low-density amorphous InGaZnO4 (4.75 g/cm³), Ga atom (bonded to 4 O; 3.96 Å from the defect) at an O vacancy (charge 0; the missing O was bonded to 2 In and 1 Ga; nearest metals Ga at 1.4 Å, In at 1.7 Å, In at 2.3 Å, Ga at 3.3 Å and Zn at 3.8 Å); LAK on r2SCAN geometries (remark: such values missed their lab check; a learned potential made the glass); C_Q (e²qQ/h) of ⁷¹Ga 12.8 MHz